compound & space group & system & measured & functional & remark & result \\
\hline
Al4InN4As & R3m, No. 160 & - & - & PET-OMat-S (machine-learned potential) & - & min. optical phonon freq. at Γ (imag. as negative) 70.89 1/cm \\
IrCsSe2 & R3m, No. 160 & - & - & SevenNet-l3i5 (machine-learned potential) & without LO-TO splitting & top zone-centre optical mode 186 1/cm \\
silver(II) fluoride & P21/c, No. 14 & under biaxial strain of +0.5% in the (001) plane & - & DFT-HSE06 & - & average DOS within approximately ±0.2 eV of the Fermi level 0.398 states/eV per atom; E(ε) − E(0) 0.079 meV/atom; half-trace of the in-plane stress tensor (compression negative) 0.126 GPa \\
AgBaSO & Pmmm, No. 47 & - & - & r²SCAN-L & - & calculated energy band gap 0.00 eV \\
CuCo2Mg3 & Cmmm, No. 65 & - & - & DFT-PBEsol & - & cell volume per atom 13.8 Å³/atom \\
fergusonite LuNbO4 & C2/c & +1% biaxial strain in the (001) plane & - & PET-MAD-S 1.6 (machine-learned potential) & - & cell volume per atom 11.9 Å³/atom \\
La2CdSiO6 & R-3, No. 148 & - & - & GW (G0W0@PBEsol) & - & calculated E_g^dir 5.983 eV \\
HfRhCo4 & F-43m & on the lattice of NbRhCo4 & - & DFT-HSE06 & - & average DOS within approximately ±0.2 eV of the Fermi level 0.575 states/eV per atom; spin polarization around the Fermi energy -31.51 %; largest single-site spin moment (m_max) 2.052 μ_B \\
6H-lead iodide & - & - & PbI2 (P-3m1): band gap 2.3 eV & DFT-HSE06 & - & calculated E_g^dir 2.939 eV \\
Ge2SnN4 & R3m, No. 160 & - & - & DFT-r2SCAN & - & min. optical phonon freq. at Γ (imag. as negative) 128.5 1/cm; in-plane (⊥ c) lattice thermal conductivity at 300 K 21.64 W/(m·K) \\
YLuB2 & P-1 & - & - & DFT (LDA) & - & average DOS within approximately ±0.4 eV of the Fermi level 0.639 states/eV per atom \\
CuRhAg2 & P4mm, No. 99 & - & - & optB88-vdW & - & cell volume per atom 15.3 Å³/atom \\
ZnMg3O4 & P4/nmm, No. 129 & under biaxial strain of -2.25% in the (001) plane & - & MS2 & - & calculated E_g^dir 3.946 eV \\
Ti4ZnInO2 & P-6m2 & -1.2% biaxial strain in the (10-10) plane & - & DFT-PBEsol & - & min. optical phonon freq. at Γ (imag. as negative) 77.65 1/cm \\
YInS2 & R-3m & - & - & DFT-PBEsol & - & Debye characteristic temperature from elastic data 280.4 K \\
Ca2CuZn & R3m & - & - & rVV10 & - & mass per unit volume 3.139 g/cm^3; mean nearest-neighbor separation 2.791 angstrom; lattice parameter a 4.293 angstrom; c lattice constant 20.80 angstrom; ⟨d⟩ from the Ca site to its 6 NNs 3.108 angstrom \\
RuZrC & P-62m, No. 189 & - & - & DFT-r2SCAN & - & average DOS within approximately ±0.2 eV of the Fermi level 0.493 states/eV per atom \\
TiZr2HfO8 & Pm, No. 6 & under biaxial strain of +3% in the (001) plane & - & DFT-r2SCAN & - & min. optical phonon freq. at Γ (imag. as negative) -161.2 1/cm; one-third of the trace of the high-frequency dielectric tensor 3.186; polarization-averaged long-wavelength refractive index 1.785 \\
Ag4Au4Ge & I4/mmm & - & - & DFT-PBEsol & without LO-TO splitting & top zone-centre optical mode 152 1/cm \\
Au3Ni & P4/mmm, No. 123 & under biaxial strain of -3% in the (001) plane & - & AM05 & - & average DOS within approximately ±0.2 eV of the Fermi level 0.650 states/eV per atom; average Fermi velocity 4.862 10⁵ m/s \\
wurtzite-derived Zn2PN3 & - & - & - & M08-HX & - & calculated E_g^dir 8.157 eV \\
In3Cd2NaBa6 & Immm, No. 71 & under biaxial strain of -1% in the (010) plane & - & DFT-r2SCAN & without LO-TO splitting & top zone-centre optical mode 124 1/cm \\
VCsTe3 & C2221, No. 20 & - & - & r²SCAN+SOC & - & average DOS within approximately ±0.2 eV of the Fermi level 0.272 states/eV per atom \\
AlGa2Ta & I-4m2, No. 119 & - & - & SevenNet-l3i5 (machine-learned potential) & - & C44 41.95 GPa; ν_VRH 0.374; aggregate compressional wave velocity V_P 4.387 km s⁻¹; transverse sound velocity v_t of the polycrystalline aggregate 1.967 km s⁻¹; Debye characteristic temperature from elastic data 262.1 K \\
Si3Sn & C2/m & - & - & DFT-PBEsol & - & calculated energy band gap 0.00 eV \\
BiTaK2O6 & Fm-3m, No. 225 & - & - & rev-vdW-DF2 & - & min. optical phonon freq. at Γ (imag. as negative) 53.52 1/cm \\
Na3HF2 & Immm, No. 71 & - & - & SevenNet-0 (machine-learned potential) & - & polycrystalline shear modulus in the Voigt-Reuss-Hill approximation 25.61 GPa; VRH Young's modulus 60.56 GPa; ν_VRH 0.183; aggregate compressional wave velocity V_P 5.414 km s⁻¹; transverse sound velocity v_t of the polycrystalline aggregate 3.373 km s⁻¹; Debye characteristic temperature from elastic data 467.4 K \\
PbRb2O3 & Cmc21, No. 36 & constrained to the Cs2PbO3 lattice & - & DFT-HSE06 & - & calculated E_g^dir 2.544 eV \\
Ba2Cr2OSe2F2 & I4/mmm & - & - & DFT-HSE06 & not the ground state & min. optical phonon freq. at Γ (imag. as negative) 18.67 1/cm \\
ZnHg2Be2S5 & I-4m2, No. 119 & uniaxially strained by -3.6% along [110], zero transverse strain & - & DFT-HSE06 & - & calculated E_g^dir 2.085 eV \\
IrRh2V & P4/mmm, No. 123 & - & - & PET-OMAD-S (machine-learned potential) & - & polycrystalline shear modulus in the Voigt-Reuss-Hill approximation 181.0 GPa; VRH Young's modulus 447.9 GPa; C11 458.6 GPa; C12 199.0 GPa; C13 193.8 GPa; C33 471.1 GPa \\
Ta2Mo2C3 & C2/m, No. 12 & - & - & DFT-r2SCAN & without LO-TO splitting & top zone-centre optical mode 706 1/cm \\